First-principles data

Within DFT-r2SCAN, a freestanding sheet of GeAsSe (biaxially strained in plane by +3%) is found to have an E_strain of 13.15 meV per atom and an average in-plane stress (tensile positive) of 1.634 N/m.

Within DFT-PBEsol, HfZrTi₂O₈ [#21] (+0.8% [001] uniaxial strain) (remark: doubtful) is found to have a harmonic mean of the directional hole effective masses of 2.511 m_e.

InGaSn₂O₆ [#146] was studied in revPBE+D3(BJ), where its harmonic mean of the directional hole effective masses equals 1.968 m_e.

Within DFT-r2SCAN, Ga₂Al₂N₃As [#8] (-1.5% [001] uniaxial strain) is found to have a density of states N(E) averaged over approximately EF ± 0.2 eV of 0.034 states/eV per atom.

SnGeSi₆ [#1] (ordered, space group P1, 67% unlike pairs) was studied in PET-OMat-S (machine-learned potential), where its average volume per atom equals 22 Å³ per atom.

Within DFT-PBEsol, Ga₂AlP₂As [#156] (under 6 GPa) is found to have a computed smallest direct gap of 1.701 eV.

Al₄C₂Ge [#160] (under 4 GPa) was studied in DFT-PBE, where its density of states N(E) averaged over approximately EF ± 0.2 eV equals 0.272 states/eV per atom.

Within DFT-PBEsol, In₄PbI₆ [#55] is found to have a density of 5.898 g/cm^3, a ⟨dNN⟩ of 3.253 Å, a lattice constant a of 9.675 Å, a lattice parameter b of 18.08 Å, a lattice constant c of 4.596 Å and an average of the 9 shortest interatomic distances from the In site of 3.526 Å.